DFT results

Formula	Symmetry	Case	measured	Theory	Remark	Result
MgZn4O5	R3m	-	-	MACE-MPA-0 (machine-learned potential)	-	elastic constant C44 37.07 GPa
SO2	P43212	-	-	DFT (PBEsol)	-	elastic constant C44 2.97 GPa
CuAu-ordered Ga2PAs	-	-	-	GFN1-xTB (tight binding)	-	elastic constant C44 41.59 GPa; Poisson's ratio (Voigt–Reuss–Hill average) 0.273; HV (empirical estimate) 5.067 GPa; polycrystalline longitudinal sound velocity 4.947 km/s; transverse sound velocity vt of the polycrystalline aggregate 2.763 km/s; θD from elastic constants 321.2 K
Al2AsBi	P3m1	-	-	LDA+SOC	doubtful	elastic constant C44 20.18 GPa; Poisson's ratio (Voigt–Reuss–Hill average) 0.296; polycrystalline longitudinal sound velocity 4.122 km/s; transverse sound velocity vt of the polycrystalline aggregate 2.219 km/s; θD from elastic constants 247.6 K
FeNi2	I4/mmm	-	-	SevenNet-l3i5 (machine-learned potential)	-	elastic constant C44 115.6 GPa
WCrAl10	P312	-	-	SevenNet-l3i5 (machine-learned potential)	-	elastic constant C44 40.45 GPa
Zn2Pb2As3P	R3m	-	-	PET-MAD-S 1.6 (machine-learned potential)	-	elastic constant C44 24.19 GPa
AgCu2Co2	R3m	-	-	EAM (force field)	-	elastic constant C44 33.84 GPa; Poisson's ratio (Voigt–Reuss–Hill average) 0.364; polycrystalline longitudinal sound velocity 4.505 km/s; transverse sound velocity vt of the polycrystalline aggregate 2.082 km/s; θD from elastic constants 298.0 K
HfZrS3Se	P3m1	-	-	MACE-MPA-0+D3(BJ) (machine-learned potential)	-	elastic constant C44 7.97 GPa
NaAsSSe	R3m	-	-	PET-OMAD-S+D3(BJ) (machine-learned potential)	-	elastic constant C44 34.14 GPa; Poisson's ratio (Voigt–Reuss–Hill average) 0.226; polycrystalline longitudinal sound velocity 4.754 km/s; transverse sound velocity vt of the polycrystalline aggregate 2.830 km/s; θD from elastic constants 342.1 K
GeZnSn2O6	R3	-	-	SevenNet-0 (machine-learned potential)	doubtful: it relaxed to a cell whose proportions differ from the given one's by over 8%	elastic constant C44 1.71 GPa
Hg2SeTe	R3m	-	-	PET-OMat-S (machine-learned potential)	-	elastic constant C44 12.76 GPa; Poisson's ratio (Voigt–Reuss–Hill average) 0.325; polycrystalline longitudinal sound velocity 2.730 km/s; transverse sound velocity vt of the polycrystalline aggregate 1.391 km/s; θD from elastic constants 143.3 K
TiSi4C5	I-4m2	-	-	PET-MAD-S 1.6 (machine-learned potential)	-	elastic constant C44 125.9 GPa; Poisson's ratio (Voigt–Reuss–Hill average) 0.248; polycrystalline longitudinal sound velocity 10.40 km/s; transverse sound velocity vt of the polycrystalline aggregate 6.019 km/s; θD from elastic constants 897.6 K
CSi3	P3m1	-	-	PET-MAD-S 1.6 (machine-learned potential)	-	elastic constant C44 70.74 GPa; Poisson's ratio (Voigt–Reuss–Hill average) 0.242; HV (empirical estimate) 10.73 GPa; polycrystalline longitudinal sound velocity 8.718 km/s; transverse sound velocity vt of the polycrystalline aggregate 5.085 km/s; θD from elastic constants 687.9 K
InAs	P63mc	with the lattice vectors of InSb	unstrained InAs (F-43m): Poisson's ratio = 0.28 (polycrystal), longitudinal speed of sound = 4.28 km/s, transverse speed of sound = 2.35 km/s; unstrained InAs (sphalerite, F-43m): Debye temperature = 249 K	SevenNet-l3i5 (machine-learned potential)	-	elastic constant C44 17.30 GPa; Poisson's ratio (Voigt–Reuss–Hill average) 0.031; polycrystalline longitudinal sound velocity 2.965 km/s; transverse sound velocity vt of the polycrystalline aggregate 2.062 km/s; θD from elastic constants 201.0 K
face-centered cubic Pb	-	-	C44 = 14.9 GPa (single crystal)	DFT (PBE)	-	elastic constant C44 17.16 GPa